vdW-DF3-opt1 gives V(P) (q = 0) in AsCaNi4P2 in P4/mmm (32-atom cell) a DOS near EF (about ±0.4 eV) of 0.569 states/eV per atom.
PET-OMat-S (machine-learned potential) gives Sn5HgSe6 in C2/m a ΔHf of -0.37 eV per atom.
DFT-PBEsol gives Cd substituting for In in Ba2AuInO4 in P4/mmm (1 in 4) (remark: doubtful: the moment doesn't fit the electron count, so bands are partly filled on this k-mesh) a total spin magnetic moment of the cell of 0.778 μB and a largest on-site spin moment of 0.055 μB.
DFT-HSE06 predicts that Zr(Hf) in C2HfNb2 in C2/m (1 in 7) has a substitutional energy of -0.05 eV.
MACE-MPA-0 (machine-learned potential) gives Ta substituting for Sn in CoSn2 in I4/mcm (1 in 16) a substitutional energy of 0.47 eV.
vdW-DF3-opt1 predicts that V(Al) (q = 0) (site 1 of 3) in AgAl5Ti4 in P4/mmm (40-atom cell) has a DOS near EF (about ±0.4 eV) of 0.749 states/eV per atom.
DFT-r2SCAN predicts that Li(Cu) in B11 CuTi (12.5% Li) has an a-axis lattice constant of 3.093 angstrom, a cell length c of 5.933 angstrom, an average nearest-neighbor distance at the 9-coordinate dopant site of 2.604 angstrom and a relative variation of the volume per atom of 0.645 %.
DFT-r2SCAN gives Co4Cu3O8Pt in R-3m a ρ of 7.837 g/cm³, a mean nearest-neighbour (NN) spacing of 1.886 angstrom, an a-axis lattice constant of 5.641 angstrom, a cell length c of 17.29 angstrom, a mean separation ⟨d⟩ between platinum and its 2 closest neighbors of 1.960 angstrom and a mean separation ⟨d⟩ between copper and its 2 closest neighbors of 1.883 angstrom.
vdW-DF-C09 predicts that PbTi3 in Cmcm has a DOS near EF (about ±0.4 eV) of 1.247 states/eV per atom.
DFT-PBEsol gives CdF4Rb2 in I4/mmm a θD from elastic constants of 240.6 K.
HSE03 predicts that Mg(Nb) in D022 niobium trialuminide in I4/mmm (1 in 9) has a DOS near EF (about ±0.4 eV) of 0.162 states/eV per atom.
BLYP gives the (010) surface of Ca3Mg2In2 in Immm (10.0 Å film) a DOS near EF (about ±0.2 eV) of 0.878 states/eV per atom.
DFT-PBEsol predicts that Mg2Ti3In in Amm2 has a calculated energy band gap of 0.00 eV.
MACE-MPA-0 (machine-learned potential) gives a neutral P-on-Ru antisite in TaRuP in Pnma (24-atom cell, from the pure elements) a defect formation enthalpy ΔHf of 2.33 eV.
DFT-HSE06 predicts that a neutral Ni vacancy in HMnNiO3 in Cmc21 (24-atom cell) has a calculated largest eigenvalue gap in the neighborhood of the Fermi level of 1.038 eV, a calculated gap between the highest occupied and lowest unoccupied levels of 0.671 eV, a total spin magnetic moment of the cell of 2 μB and a largest on-site spin moment of 3.701 μB.
PBEsol+DMFT predicts that ErMn2Si2 in I4/mmm has a largest long-lived d-shell local moment in the paramagnetic state of 1.801 μB and a largest instantaneous d-shell magnetic moment of 2.531 μB.